Simulation summary

crystal & symmetry & method & calculated E$_g$ [eV] \\
\hline
orthorhombic YScS$_3$ & Pnma & HSE06 & 2.8 \\